* Na3AgCl4 [I4/mmm]: r2SCAN elastic modulus c11 60.5 GPa, elastic modulus c12 16.4 GPa, elastic modulus c13 18.3 GPa, elastic modulus c33 61.6 GPa, elastic modulus c44 12.0 GPa, elastic modulus c66 12.1 GPa
* Tl3TmSb2Se6 [C2/m]: r²SCAN+rVV10 effective mass of electrons 0.23 m_0
* Nb2NiSe2S4 [C2/m]: r²SCAN+rVV10 elastic modulus c11 40.8 GPa, elastic modulus c12 12.3 GPa, elastic modulus c13 22.3 GPa, elastic modulus c22 179 GPa, elastic modulus c23 33.4 GPa, elastic modulus c33 166 GPa
* K3PbMg2Cl9 [P-3m1]: r²SCAN+SOC spin splitting ΔEVB 0.00 meV, VB spin-splitting coefficient α 0.00 eV Å, conduction-band spin-orbit splitting ΔSO 1.35 eV, spin-splitting energy ΔE (CB) 0.00 meV, spin-splitting strength α in the conduction band 0.00 eV Å
* La4IrTe3 [Cmmm]: r²SCAN+rVV10 D(EF) with spin-orbit interaction 0.69 per eV per atom
* Sr2V3O8 [C2/m]: r²SCAN+U elastic modulus c44 51.2 GPa, elastic modulus c55 66.6 GPa, elastic modulus c66 25.5 GPa, elastic modulus c15 6.6 GPa, elastic modulus c25 3.2 GPa, elastic modulus c35 -7.1 GPa
* Sr3IrO6 [P21/c]: r2SCAN average Bader volume of Sr 16.6 Å^3, average Bader volume of Ir 10.5 Å^3, average Bader volume of O 14.4 Å^3
* TaVSi [P-62m]: r2SCAN electron occupation of the 5d subshell per tantalum atom 4.2, barycentre of the filled part of the Ta 5d band referenced to the Fermi energy -2.77 eV, electron occupation of the 3d subshell per vanadium atom 4.0, barycentre of the filled part of the V 3d band referenced to the Fermi energy -1.95 eV, electron occupation of the 3p subshell per silicon atom 3.0, barycentre of the filled part of the Si 3p band referenced to the Fermi energy -3.95 eV